First-principles data

crystal & symmetry & system & theory & result & experiment \\
\hline
Hf$_{2}$SSe$_{3}$ & C2/m, #12 & sheet, layer count 2 & r2SCAN & IP 5.90 eV & - \\
delta′-niobium mononitride(10$\bar{1}$0) slab & - & 7.7-Å-thick slab & PBEsol & work function 3.67 eV & NbN (phase not stated): work function 3.92 eV \\